Calculated properties

Q: What does r2SCAN give for Au2In3Sn (R-3m)?
A: The calculated electronic band gap is 0.0 eV.

Q: What does rSCAN give for BaPt5 (P6/mmm)?
A: The density of states within about 0.4 eV of the Fermi energy is 0.680 states/eV per atom.

Q: What does EAM (force field) give for the (001) surface of fcc Co (13.8 Å film)?
A: The surface energy is 2.5 J/m2.
When Co (Fm-3m) is measured, the mean surface energy is 2.282 J/m² (high temperature, near melting point).

Q: What does revPBE give for the (001) surface of MnP-type IrSi (#62) (6.3 Å film)?
A: The density of states within about 0.2 eV of the Fermi energy is 0.394 states/eV per atom.